DFT results

crystal & case & theory & remark & result \\
\hline
amorphous Si:H at 10 at.% H concentration (cell composition H$_{12}$Si$_{108}$) & reaction Si-Si + NH3 → Si-NH2 + H-Si of one molecule with one Si-Si bond, representative site, bond length 2.33 Å, first shell of attacked Si: 4 Si, first shell of leaving Si: 4 Si at 98°, 99°, 102° to the bond & PBE0-D3(BJ) on r2SCAN+rVV10 geometries & a learned potential made the glass & computed E$_{g}$ (Γ point, unreacted cell without the molecule) 2.23 eV; computed supercell band gap at Γ with the unreacted molecule nearby 2.23 eV; computed transition-state band gap at Γ 1.85 eV; computed E$_{g}$ (supercell, Γ, product state) 2.10 eV \\
amorphous SiO_x (x = 1.5) in a supercell of composition Si$_{44}$O$_{66}$ & reaction Si-Si + HF → Si-F + H-Si of one molecule with one Si-Si bond, representative site, bond length 2.32 Å, first shell of attacked Si: 3 O + 1 Si, first shell of leaving Si: 2 O + 2 Si at 97°, 109°, 130° to the bond & PBE0-D3(BJ) on r2SCAN+rVV10 geometries & the glass is a bond-switching model; the highest of 2 saddles; leaves out any barrier to the bond's final parting; a higher saddle may lie on the way & computed transition-state band gap at Γ 4.16 eV \\
HfSiO$_{4}$ glass & reaction Hf-O + NH3 → Hf-NH2 + H-O of one molecule with one Hf-O bond, breaking one 1.97 Å bond picked so that both TS and product lie low in energy, where the target Hf has 6 bonds to O and the outgoing O has 2 to Hf meeting at 107° & PBE0-D3(BJ) on r2SCAN+rVV10 geometries & a learned potential made the glass; the attacked bond doesn't fully break & computed transition-state band gap at Γ 5.58 eV; computed E$_{g}$ (supercell, Γ, product state) 6.80 eV \\
hydrogenated amorphous silicon carbonitride (a-SiCN:H, 21 at.% H, Si$_{46}$N$_{32}$C$_{26}$H$_{28}$ cell) & reaction Si-C + H2O → Si-OH + H-C of one molecule with one Si-C bond, one bond chosen as representative, 1.9 Å long, coordination 2 N + 2 C at the attacked Si and 2 H + 2 Si at the leaving C, angles to the bond at that C 107°, 110°, 112° & PBE0-D3(BJ) on r2SCAN+rVV10 geometries & the glass is a bond-switching model; this glass's gap and easiest reactions may be those of defects & computed E$_{g}$ (Γ point, unreacted cell without the molecule) 3.19 eV; computed supercell band gap at Γ with the unreacted molecule nearby 2.94 eV; computed transition-state band gap at Γ 3.32 eV; computed E$_{g}$ (supercell, Γ, product state) 3.30 eV \\
Na$_{2}$Si$_{2}$O$_{5}$ glass & reaction Si-O + H2O → Si-OH + H-O of one molecule with one Si-O bond, Si–O scission at a site chosen as representative, 1.56 Å bond, target Si bound to 4 O, leaving-group O shared by 1 Si and 3 Na at 112°, 113° and 144° to the cleaved bond & PBE0-D3(BJ) on r2SCAN+rVV10 geometries & a learned potential made the glass & computed E$_{g}$ (Γ point, unreacted cell without the molecule) 6.20 eV; computed supercell band gap at Γ with the unreacted molecule nearby 6.18 eV \\
amorphous Si$_{30}$B$_{8}$O$_{72}$ (borosilicate glass, 4 B : 15 Si) & reaction B-O + HF → B-F + H-O of one molecule with one B-O bond, one representative 1.36 Å B–O bond in a 125° B–O–Si linkage, with 3 O ligands on the attacked B and 1 B and 1 Si on the leaving O & PBE0-D3(BJ) on r2SCAN+rVV10 geometries & the glass is a bond-switching model & computed E$_{g}$ (Γ point, unreacted cell without the molecule) 8.24 eV; computed supercell band gap at Γ with the unreacted molecule nearby 8.26 eV \\
organosilicate glass (SiCOH) with CH3/Si = 1 (Si$_{22}$C$_{22}$O$_{33}$H$_{66}$ model) & reaction Si-O + HBr → Si-Br + H-O of one molecule with one Si-O bond, at one 1.64 Å bond picked for a low transition state, with the attacked Si bonded to O at 1.62, O at 1.64, O at 1.65 and C at 1.84 Å, and the leaving O to 2 Si at an angle of 127° to the bond & r2SCAN+rVV10 & the glass is a bond-switching model & computed E$_{g}$ (Γ point, unreacted cell without the molecule) 5.89 eV; computed supercell band gap at Γ with the unreacted molecule nearby 5.96 eV; computed transition-state band gap at Γ 5.43 eV; computed E$_{g}$ (supercell, Γ, product state) 5.83 eV \\
GeO$_{2}$ glass & reaction Ge-O + H2 → Ge-H + H-O of one molecule with one Ge-O bond, single typical site: bond length 1.76 Å, Ge under attack with 4 O neighbors, departing O with 2 Ge neighbors and a bond angle of 126° & r2SCAN+rVV10 & a learned potential made the glass & computed E$_{g}$ (Γ point, unreacted cell without the molecule) 3.92 eV; computed supercell band gap at Γ with the unreacted molecule nearby 3.95 eV \\
Si$_{2}$N$_{2}$O glass & reaction Si-N + H2 → Si-H + H-N of one molecule with one Si-N bond, attack at Si bearing 1 O and 3 N, one 1.69 Å bond chosen as representative, leaving N attached to 3 Si with its other bonds 90° and 156° from it & PBE0-D3(BJ) on r2SCAN+rVV10 geometries & a learned potential made the glass; the attacked bond doesn't fully break & computed transition-state band gap at Γ 5.01 eV; computed E$_{g}$ (supercell, Γ, product state) 4.99 eV \\
organosilicate glass (SiCOH) with one methyl group to three Si (modelled as Si30C10O55H30) & reaction Si-CH3 + HF → Si-F + CH4 of one molecule with one Si-CH3 bond, at one 1.83 Å bond picked as typical, with the attacked Si bonded to 3 O and 1 C, and the leaving C to 3 H and 1 Si at angles of 110°, 111° and 112° to the bond & PBE0-D3(BJ) on r2SCAN+rVV10 geometries & the glass is a bond-switching model & computed E$_{g}$ (Γ point, unreacted cell without the molecule) 8.00 eV; computed supercell band gap at Γ with the unreacted molecule nearby 8.05 eV; computed transition-state band gap at Γ 7.96 eV; computed E$_{g}$ (supercell, Γ, product state) 8.01 eV \\
Al$_{2}$O$_{3}$ glass & reaction Al-O + HCl → Al-Cl + H-O of one molecule with one Al-O bond, attack on Al bonded to 5 O, cleaving one typical 1.83 Å bond to O that links 3 Al, at 98° and 107° to that bond & PBE0-D3(BJ) on r2SCAN+rVV10 geometries & a learned potential made the glass & computed E$_{g}$ (Γ point, unreacted cell without the molecule) 6.29 eV \\
amorphous SiBCN containing 8 atomic percent hydrogen (modeled as Si$_{28}$B$_{24}$N$_{54}$C$_{8}$H$_{10}$) & reaction Si-N + HF → Si-F + H-N of one molecule with one Si-N bond, one reaction site chosen for its low-lying saddle point, scissile bond 1.8 Å, target Si with a first shell of 3 N and 1 C, leaving N shared by 3 Si at 100° and 107° to the scissile bond & PBE0-D3(BJ) on r2SCAN+rVV10 geometries & the glass is a bond-switching model; this glass's gap and easiest reactions may be those of defects & computed E$_{g}$ (Γ point, unreacted cell without the molecule) 4.30 eV; computed supercell band gap at Γ with the unreacted molecule nearby 4.35 eV \\
phosphosilicate glass with one P to eight Si (modelled as Si32P4O74) & reaction Si-O + NH3 → Si-NH2 + H-O of one molecule with one Si-O bond, at one 1.65 Å bond picked for a low transition state, with the attacked Si bonded to 4 O, and the leaving O to 1 P and 1 Si at an angle of 153° to the bond & PBE0-D3(BJ) on r2SCAN+rVV10 geometries & the glass is a bond-switching model & computed E$_{g}$ (Γ point, unreacted cell without the molecule) 7.85 eV; computed supercell band gap at Γ with the unreacted molecule nearby 7.76 eV; computed E$_{g}$ (supercell, Γ, product state) 6.43 eV \\
Al$_{2}$SiO$_{5}$ glass & reaction Al-O + HF → Al-F + H-O of one molecule with one Al-O bond, breaking one 1.7 Å bond picked so that both TS and product lie low in energy, where the target Al has 4 bonds to O and the outgoing O has 2 to Al meeting at 126° & r2SCAN+rVV10 & a learned potential made the glass & computed E$_{g}$ (Γ point, unreacted cell without the molecule) 4.51 eV \\
FSG (SiOF) with 7 at.% F (modeled as Si$_{36}$F$_{8}$O$_{68}$) & reaction Si-F + H2O → Si-OH + HF of one molecule with one Si-F bond, single representative bond, r = 1.58 Å, attacked Si: r(Si-F) = 1.58 Å, r(Si-O) = 1.60/1.60/1.63 Å, leaving F: bound to 1 Si & r2SCAN+rVV10 & the glass is a bond-switching model & computed E$_{g}$ (Γ point, unreacted cell without the molecule) 6.42 eV; computed supercell band gap at Γ with the unreacted molecule nearby 5.50 eV; computed transition-state band gap at Γ 6.17 eV; computed E$_{g}$ (supercell, Γ, product state) 6.31 eV \\
As$_{2}$Se$_{3}$ glass & reaction As-As + H2O → As-OH + H-As of one molecule with one As-As bond, at one 2.57 Å bond picked for a low transition state and for a low product, with the attacked As bonded to 2 Se and 1 As, and the leaving As to 2 Se and 1 As at angles of 97° and 98° to the bond & PBE0-D3(BJ) on r2SCAN+rVV10 geometries & a learned potential made the glass & computed E$_{g}$ (Γ point, unreacted cell without the molecule) 2.62 eV; computed supercell band gap at Γ with the unreacted molecule nearby 2.56 eV; computed E$_{g}$ (supercell, Γ, product state) 2.63 eV \\
amorphous silicon nitride with 20 at.% incorporated H (SiN:H, simulated as Si$_{44}$N$_{62}$H$_{26}$) & reaction Si-N + HF → Si-F + H-N of one molecule with one Si-N bond, single reaction site chosen for low E$_{product}$, 1.86 Å bond, first shell of attacked Si: 4 N, of leaving N: 3 Si, θ at N = 120° and 128° relative to the bond & PBE0-D3(BJ) on r2SCAN+rVV10 geometries & the glass is a bond-switching model & computed E$_{g}$ (Γ point, unreacted cell without the molecule) 5.71 eV; computed supercell band gap at Γ with the unreacted molecule nearby 5.77 eV; computed transition-state band gap at Γ 5.66 eV; computed E$_{g}$ (supercell, Γ, product state) 5.85 eV \\
amorphous SiOCN containing 11 atomic percent hydrogen (modeled as Si$_{40}$O$_{40}$N$_{18}$C$_{10}$H$_{14}$) & reaction Si-O + NH3 → Si-NH2 + H-O of one molecule with one Si-O bond, Si–O scission at a site chosen as representative, 1.63 Å bond, target Si bound to 1 O, 2 N and 1 C, leaving-group O shared by 2 Si with a bridging angle of 114° & PBE0-D3(BJ) on r2SCAN+rVV10 geometries & the glass is a bond-switching model & computed E$_{g}$ (Γ point, unreacted cell without the molecule) 6.67 eV; computed supercell band gap at Γ with the unreacted molecule nearby 6.71 eV; computed transition-state band gap at Γ 6.44 eV; computed E$_{g}$ (supercell, Γ, product state) 6.59 eV \\
amorphous Y2Si2O7 & reaction Y-O + HF → Y-F + H-O of one molecule with one Y-O bond, at one 2.41 Å bond picked for a low transition state, with the attacked Y bonded to 8 O, and the leaving O to 1 Si and 3 Y at angles of 96°, 101° and 151° to the bond & PBE0-D3(BJ) on r2SCAN+rVV10 geometries & a learned potential made the glass; the molecule falls apart with no barrier; the attacked bond doesn't fully break & computed E$_{g}$ (supercell, Γ, product state) 6.82 eV \\
borophosphosilicate glass with three B and two P to 14 Si (modelled as Si28B6P4O75) & reaction Si-O + H2 → Si-H + H-O of one molecule with one Si-O bond, at one 1.61 Å bond picked as typical, with the attacked Si bonded to 4 O, and the leaving O to 2 Si at an angle of 137° to the bond & PBE0-D3(BJ) on r2SCAN+rVV10 geometries & the glass is a bond-switching model & computed E$_{g}$ (Γ point, unreacted cell without the molecule) 7.73 eV; computed supercell band gap at Γ with the unreacted molecule nearby 7.80 eV; computed transition-state band gap at Γ 7.31 eV; computed E$_{g}$ (supercell, Γ, product state) 7.78 eV \\
HfAl$_{2}$O$_{5}$ glass & reaction Al-O + HF → Al-F + H-O of one molecule with one Al-O bond, attack on Al bonded to 4 O, cleaving one typical 1.74 Å bond to O that links 3 Al, at 111° and 133° to that bond & PBE0-D3(BJ) on r2SCAN+rVV10 geometries & a learned potential made the glass & computed E$_{g}$ (Γ point, unreacted cell without the molecule) 6.43 eV \\
a-C:H network whose H atomic fraction is 36% (represented by C$_{96}$H$_{54}$) & reaction C=C + H2O → C(OH)-CH of one molecule with one C=C bond, at one 1.37 Å bond picked for a low product, with the attacked C bonded to 1 H and 2 C, and the double bond's other C to 3 C at angles of 108° and 127° to the bond & PBE0-D3(BJ) on r2SCAN+rVV10 geometries & the glass is a bond-switching model & computed E$_{g}$ (Γ point, unreacted cell without the molecule) 3.67 eV; computed supercell band gap at Γ with the unreacted molecule nearby 3.68 eV; computed transition-state band gap at Γ 2.40 eV; computed E$_{g}$ (supercell, Γ, product state) 3.62 eV \\
Zr$_{2}$Al$_{2}$O$_{7}$ glass & reaction Zr-O + H2O → Zr-OH + H-O of one molecule with one Zr-O bond, one representative site: d(Zr–O) = 2.28 Å, attacked Zr neighbors 8 O, leaving O neighbors 2 Al + 2 Zr, ∠Zr–O–X = 99°, 102°, 135° from this bond & PBE0-D3(BJ) on r2SCAN+rVV10 geometries & a learned potential made the glass; the highest of 2 saddles; the attacked bond doesn't fully break; a higher saddle may lie on the way & computed transition-state band gap at Γ 5.88 eV \\
Si$_{27}$C$_{18}$O$_{45}$H$_{54}$ model of organosilicate glass (SiCOH) with a methyl-to-silicon ratio of 2:3 & reaction Si-CH3 + HBr → Si-Br + CH4 of one molecule with one Si-CH3 bond, single site chosen for a low-energy transition state: bond length 1.85 Å, Si under attack with 3 O and 1 C neighbors, departing C with 3 H and 1 Si neighbors and angles to the bond of 110°, 111° and 112° & PBE0-D3(BJ) on r2SCAN+rVV10 geometries & the glass is a bond-switching model & computed E$_{g}$ (Γ point, unreacted cell without the molecule) 7.91 eV; computed supercell band gap at Γ with the unreacted molecule nearby 7.67 eV; computed transition-state band gap at Γ 5.45 eV; computed E$_{g}$ (supercell, Γ, product state) 7.72 eV \\
Si$_{32}$C$_{16}$O$_{48}$H$_{32}$ model of organosilicate glass (SiCOH) in which one bridge in four is CH$_{2}$ & reaction Si-C + HF → Si-F + H-C of one molecule with one Si-C bond, single site chosen for a low-energy transition state: bond length 1.86 Å, Si under attack with 2 O and 2 C neighbors, departing C with 2 H and 2 Si neighbors and angles to the bond of 105°, 106° and 126° & PBE0-D3(BJ) on r2SCAN+rVV10 geometries & the glass is a bond-switching model & computed E$_{g}$ (Γ point, unreacted cell without the molecule) 7.17 eV; computed supercell band gap at Γ with the unreacted molecule nearby 7.33 eV; computed transition-state band gap at Γ 7.35 eV; computed E$_{g}$ (supercell, Γ, product state) 7.17 eV \\
TiO$_{2}$ glass & reaction Ti-O + H2 → Ti-H + H-O of one molecule with one Ti-O bond, attack at the Ti of one TiO5 unit, 1.82 Å bond picked for low final-state energy, leaving O shared by 2 Ti with a bridging angle of 146° & PBE0-D3(BJ) on r2SCAN+rVV10 geometries & a learned potential made the glass; reducing the cations instead may be far more favourable; the attacked bond doesn't fully break & computed transition-state band gap at Γ 4.63 eV; computed E$_{g}$ (supercell, Γ, product state) 4.80 eV \\
Al$_{3}$O$_{3}$N glass & reaction Al-N + H2O → Al-OH + H-N of one molecule with one Al-N bond, at one bond of length 1.87 Å chosen for a low saddle-point energy, nearest neighbours 2 O and 2 N for the attacked Al and 4 Al for the leaving N (at 82°, 110° and 156° relative to the bond) & PBE0-D3(BJ) on r2SCAN+rVV10 geometries & a learned potential made the glass & computed E$_{g}$ (Γ point, unreacted cell without the molecule) 5.35 eV; computed supercell band gap at Γ with the unreacted molecule nearby 5.61 eV; computed transition-state band gap at Γ 5.48 eV; computed E$_{g}$ (supercell, Γ, product state) 5.44 eV \\
amorphous Nb2O5 & reaction Nb-O + H2O → Nb-OH + H-O of one molecule with one Nb-O bond, at one 1.88 Å bond picked for a low transition state, with the attacked Nb bonded to 5 O, and the leaving O to 2 Nb at an angle of 99° to the bond & PBE0-D3(BJ) on r2SCAN+rVV10 geometries & a learned potential made the glass & computed E$_{g}$ (Γ point, unreacted cell without the molecule) 4.87 eV \\
amorphous Ga2O3 & reaction Ga-O + H2O → Ga-OH + H-O of one molecule with one Ga-O bond, at one 1.84 Å bond picked as typical, with the attacked Ga bonded to 5 O, and the leaving O to 3 Ga at angles of 99° and 129° to the bond & r2SCAN+rVV10 & a learned potential made the glass & computed E$_{g}$ (Γ point, unreacted cell without the molecule) 2.40 eV; computed supercell band gap at Γ with the unreacted molecule nearby 2.46 eV \\
silicon-rich hydrogenated amorphous silicon nitride (SiN:H) with 13% H (modelled as Si52N56H16) & reaction Si-Si + HF → Si-F + H-Si of one molecule with one Si-Si bond, at one 2.34 Å bond picked as typical, with the attacked Si bonded to 3 N and 1 Si, and the leaving Si to 3 N and 1 Si at angles of 94°, 101° and 129° to the bond & PBE0-D3(BJ) on r2SCAN+rVV10 geometries & the glass is a bond-switching model & computed E$_{g}$ (Γ point, unreacted cell without the molecule) 3.99 eV; computed supercell band gap at Γ with the unreacted molecule nearby 4.04 eV; computed E$_{g}$ (supercell, Γ, product state) 4.10 eV \\
low-density SiO$_{2}$ glass & reaction Si-O + H2O → Si-OH + H-O of one molecule with one Si-O bond, one site chosen for a low-lying TS, d(Si–O) = 1.63 Å, ∠Si–O–Si = 125°, 4 O on the attacked Si, 2 Si on the leaving O & PBE0-D3(BJ) on r2SCAN+rVV10 geometries & the glass is a bond-switching model & computed E$_{g}$ (Γ point, unreacted cell without the molecule) 8.24 eV; computed supercell band gap at Γ with the unreacted molecule nearby 7.83 eV; computed transition-state band gap at Γ 7.89 eV; computed E$_{g}$ (supercell, Γ, product state) 8.29 eV \\
GeS$_{2}$ glass & reaction Ge-S + HF → Ge-F + H-S of one molecule with one Ge-S bond, attack at the Ge of one GeS3 unit, 2.14 Å bond picked for low final-state energy, leaving S shared by 2 Ge with a bridging angle of 100° & PBE0-D3(BJ) on r2SCAN+rVV10 geometries & a learned potential made the glass; the molecule splits at another bond first; the attacked bond doesn't fully break & computed E$_{g}$ (supercell, Γ, product state) 3.04 eV \\